Task: estimate the r2SCAN result for Lu4N2O3 (space group C2/m).
Answer: avg. 1NN shell distance (Lu site) 2.250 Å

Task: estimate the r2SCAN result for monoclinic B2 Lu2 O4 S1 Se1 (space group Cm).
Answer: avg. 1NN shell distance (Lu site) 2.549 Å